{"formula": "hexagonal TiTe2", "sg": "P6_3mc", "case": "bismuth at the tellurium position (Bi_Te) (site 1 of 2), sublattice concentration 1/16", "xc": "rev-vdW-DF2", "DOS within ~0.4 eV of EF [states/eV per atom]": 0.562}
{"formula": "Co2Pt2NiAl", "case": "film, in (110) orientation,, approximately 8 Å thick, with Cu on the outermost Al sites", "xc": "hybrid DFT (HSE06)", "magnetic moment [μB/atom]": 0.96}
{"formula": "monoclinic Cs2NiAs2", "sg": "C2/c", "case": "bismuth at the arsenic position (Bi_As), sublattice concentration 1/12", "xc": "r2SCAN+rVV10", "calculated maximum gap around the Fermi energy [eV]": 0.562, "calculated highest occupied to lowest unoccupied eigenvalue gap [eV]": 0.562}
{"formula": "Ag5Cu", "sg": "P-3m1", "case": "(11-20) surface, 8.5 Å film", "xc": "optPBE-vdW", "remark": "doubtful: it includes the strain energy of another functional's geometry", "specific surface energy [J/m²]": 0.99}
{"formula": "monoclinic SnSi2Ge3", "sg": "Cc", "case": "antimony at the tin position (Sb_Sn), sublattice concentration 1/6", "xc": "hybrid DFT (HSE06)", "calculated maximum gap around the Fermi energy [eV]": 0.813, "calculated highest occupied to lowest unoccupied eigenvalue gap [eV]": 0.000}
{"formula": "B2 LaAg", "case": "indium at the silver position (In_Ag), sublattice concentration 1/16", "xc": "DFT (r2SCAN)", "a-axis length [Å]": 3.825, "mean dopant-site bond length (CN = 8) [Å]": 3.378, "relative change in mean atomic volume [%]": 0.772}
{"formula": "hexagonal Ca3AuIn3Ge2", "sg": "P-62m", "xc": "v2-sregTM", "DOS within ~0.4 eV of EF [states/eV per atom]": 0.233}
{"formula": "tetragonal CaSc4Ni5", "sg": "P4/mmm", "case": "(110) surface, 9.0 Å thick", "xc": "r2SCAN+rVV10", "DOS within ~0.2 eV of EF [states/eV per atom]": 0.620}
{"formula": "PdCu2Sn2", "sg": "P-6m2", "case": "Pt substituting for Pd, 1 in 6", "xc": "DFT-LDA", "DOS within ~0.4 eV of EF [states/eV per atom]": 0.320}
{"formula": "orthorhombic ZrCoSi", "sg": "Pnma", "case": "(100) surface, 16.0 Å thick", "xc": "vdW-DF-cx", "vacuum work function [eV]": 4.50}
{"formula": "cubic Ti6Rh7Al16", "sg": "Fm-3m", "case": "neutral missing aluminum atom (V_Al) (9-fold site), 29-site supercell", "xc": "TM", "DOS within ~0.4 eV of EF [states/eV per atom]": 0.663}
{"formula": "tetragonal ordered Sn0.25Si0.75", "sg": "P-4m2", "case": "gallium at the tin position (Ga_Sn) (site 2 of 2), sublattice concentration 1/6", "xc": "hybrid DFT (HSE06)", "remark": "doubtful: the k-mesh, or the interpolation on it, may be too coarse", "ΔE_sub [eV]": 0.02}